crystal & case & functional & remark & result \\
\hline
adsorbate-free Mo (110) facet & surface Mo atom (bonded to 10 Mo, and to Cl of the adsorbate; level with the adsorbate-free surface's top heavy atom; one of 3 alike) beside reacted SiH3Cl (split into SiH2 (on Mo), H (on Mo) and Cl (on Mo)), areal coverage of 0.89 per square nanometer & r²SCAN+rVV10 & other products may be lower & shortest Mo–Mo bond 2.67 Å; Mo-Mo bond length (max) 3.15 Å; bond length between surface Mo and adsorbate Cl 2.58 Å \\
reaction HfHCp(NH)* → HfH(Cp)* + NH* on Hf/N-terminated HfN(100) & - & harmonic transition-state theory on r²SCAN+rVV10//rev-vdW-DF2 & the same calculation in rev-vdW-DF2 missed its lab check on barriers & lg(k$_{fwd}$/s⁻¹) at 200 °C -12.0; lg(k$_{fwd}$/s⁻¹) at 300 °C -7.6; lg(k$_{fwd}$/s⁻¹) at 400 °C -4.6; lg(k$_{rev}$/s⁻¹) at 300 °C, site-normalised, unit coverages 8.3 \\
reaction Ru(CH2CHCHCH2)(PhEt)* → Ru(CH2CHCHCH)(PhEt)* + H* on Ru(0001) precovered with 3.8 NH per nm² & 1.59 nm² cell, PhEt: ethylbenzene & harmonic transition-state theory on optB88-vdW//rev-vdW-DF2 & the same calculation in rev-vdW-DF2 missed its lab check on clean surfaces' barriers; a bond is so stretched that an adsorbate may be little more than its pieces; may be too fast, as any rise to the separated fragments isn't counted & lg(k$_{fwd}$/s⁻¹) at 200 °C 6.3; lg(k$_{fwd}$/s⁻¹) at 300 °C 7.4; lg(k$_{fwd}$/s⁻¹) at 400 °C 8.1 \\
BCl$_{3}$ on a clean Ge(111) slab with a (2×2) adatom–rest-atom structure & coverage 0.60 per nm², reacted: split into BCl2 (on Ge) and Cl (on Ge), 1 B-Cl bond opened & HSE06-D3//r²SCAN+rVV10 & the same calculation in r2SCAN+rVV10 missed its lab check; other products may be lower & reaction energy for chemisorption from the gas, with reaction at the surface (negative = exothermic) -1.34 eV \\
fcc Ni & (V$_{Ni}$ + Re$_{Ni}$) complex, ground-state configuration along the migration path & GGA-PBEsol & - & m$_{loc}$ (solute) -0.1 Bohr magnetons; difference in total spin moment between the defective and perfect supercells, M(defect) − M(perfect) -4.8 Bohr magnetons \\
product complex of the gas-phase ligand exchange Zn(C2H5)2 + Al(N(CH3)2)3 → Zn(N(CH3)2)(C2H5) + Al(N(CH3)2)2(C2H5) & singlet spin state & ωB97X-D3(BJ) & - & Al-C bond distance (bond that forms during the reaction) 1.97 Å; Al-C Mayer bond order (bond formed by the reaction) 1.13 \\
bare monoclinic HfO2(-111) & surface Hf atom (bonded to 6 O, and to O of the adsorbate; 1.4 Å below the adsorbate-free surface's top heavy atom; one of 2 alike) beside reacted CF3COOH (split into C2F3O2 (on Hf) and H (on O)), coverage 0.76 per nm² & PBEsol ΔSCF on r²SCAN+rVV10 geometries & its lab check passed, but had no case like this; its calibration, in a metal, may not carry over; other products may be lower; less sure for a transition metal in a compound & Hf 4f7/2 core ionization energy (relative to the vacuum level of the surface with no adsorbate, calibrated using one experimental peak) 21.26 eV \\
hydroxylated α-cristobalite SiO$_{2}$(101) (single silanols, 4.9 OH/nm²) & reaction O-SiH2(NHtBu)* + H2O2 → O-SiH(NHtBu)(OH)* + H2O (oxidant's insertion; following O-H* + SiH2(NHtBu)2 → O-SiH2(NHtBu)* + tBuNH2; the grafted Si is bonded to one O of the surface), simulation cell of area 1.63 nm² & HSE06-D3(BJ)//r²SCAN+rVV10 with a CCSD(T) cluster correction & not checked against measurements & E$_{ads}$ before reaction (negative = bound) -0.73 eV; E$_{rxn}$ (non-interacting reactants to non-interacting products) -4.84 eV; reaction energy from isolated reactants to adsorbed products (before desorption) -5.56 eV; desorption energy of the gas-phase product 0.72 eV \\